First-principles data

GGA-PBEsol predicts that Mg3MnO4 in Pm-3m (-1% biaxial strain in the (001) plane) (remark: doubtful) has a hole conductivity effective mass (directional harmonic mean) of 1.342 m₀.